Simulation summary

ordered AlP0.5As0.5 (R3m) by PET-OMAD-S+D3(BJ) (machine-learned potential) => ΔE_f -0.43 eV/atom